Computed values

- CoMn2Ni6 in C2/m, on the lattice of CoPd2Ni6: DFT (PBEsol) mean nearest-neighbor separation 2.491 Å, average Mn-site bond length (12 nearest neighbors) 2.541 Å